formula & system & functional & remark & total binding energy of the two coadsorbed reactants relative to the free molecules and surface (negative if bound) [eV] & E(separated products) − E(separated reactants) [eV] & reaction energy before product desorption (relative to isolated reactants) [eV] & desorption energy E$_{des}$ of both gas-phase products [eV] \\
\hline
H-terminated Ge(111) (one H per surface Ge atom) & etch step (*Ge)SiBr3 + HF(g) + H2O(g) → *GeH + H2O(g) + SiBr3F(g) (HF breaking the last Si-Ge back bond, with H2O as the proton's relay), 1.25 nm² surface cell & HSE06-D3(BJ)//r2SCAN+rVV10 & not checked against measurements & -0.77 & -0.25 & -0.85 & 0.60 \\
amorphous SiO$_2$ surface bearing 4.1 OH per square nanometer & etch step (*O)Si(OH)3 + H2O(g) + H2O(g) → *OH + H2O(g) + Si(OH)4(g) (H2O breaking the last Si-O back bond, with a second H2O as the proton's relay; once the site has reacted with 2 H2O), scission of the 1.63 Å bond at the Si with starting Si-O bonds of 1.62, 1.63, 1.63 and 1.63 Å, in-plane cell area 1.45 nm² & HSE06-D3(BJ)//r2SCAN+rVV10 with a ωB97M-V cluster correction & not checked against measurements; one patch of a glass that a learned potential made; one site of one small amorphous model; the surface is metastable, as it has a lower form & -1.32 & 0.80 & -0.86 & 1.66 \\
β-Si$_3$N$_4$(0001) with surface group densities of 6.0 nm⁻² for NH$_2$ and 6.0 nm⁻² for NH & etch step (*N)HfF3 + HF(g) + H2O(g) → *NH + HfF4(g) + H2O(g) (HF breaking the last Hf-N back bond, with H2O as the proton's relay; once the site has reacted with 2 HF; Hf in place of the reacting Si atom; the site also has a dative bond to *NH2), 1.50 nm² surface cell & HSE06-D3(BJ)//r2SCAN+rVV10 & not checked against measurements & -1.45 & 0.66 & -1.88 & 2.54 \\